tetragonal SrPdP in No. 109 by LDA -> DOS within ~0.2 eV of E_F 0.442 states/eV per atom
NaYSSe in R3m by PBEsol (remark: without LO-TO splitting) -> highest Γ-point phonon frequency 258 cm⁻¹
monoclinic CaYO2Cl in No. 12, I_{Cl} defect, substituted fraction x = 1/6 by GW (G₀W₀@r2SCAN) -> theoretical largest energy gap near the Fermi level 5.752 eV, theoretical energy of the lowest unoccupied state relative to the highest occupied state 5.752 eV
Ge in P43212, W substituting for Ge (site 1 of 2), 1 in 48 by MACE-MPA-0 (machine-learned potential) -> energy of substitution 3.09 eV